Computed values

compound  space group  case  theory  remark  result
Ti2MoC3  Pnma  (010) surface, ending in Ti2MoC3 over Ti2MoC3  r²SCAN  -  vertical relaxation of surface titanium (negative towards the centre of the slab) -0.08 angstrom; vertical relaxation of surface molybdenum (negative towards the centre of the slab) -0.17 angstrom; vertical relaxation of surface carbon (negative towards the centre of the slab) 0.04 angstrom
Cd4SeS3  R3m  S on Cd's site, site 3a at 0 0 0.5  HSE06  further charges may be stable  E(+1/0) - E_VBM 0.45 eV; E_CBM - E(+1/0) 1.27 eV; E(0/−1) - E_VBM 1.55 eV; E_CBM - E(0/−1) 0.17 eV
MnCoP  Pnma  (210) surface, ending in P over Mn  r²SCAN  -  γ_surf 1.63 J m⁻²
silicon oxide phosphate (Si5O(PO4)6)  R-3  (2-1-16) surface, outermost layer O (out of 3 O), subsurface 2 O, SiO, 2 O (out of 3 O) and O, from the bulk band edges  HSE06  -  valence band maximum below the vacuum level 11.44 eV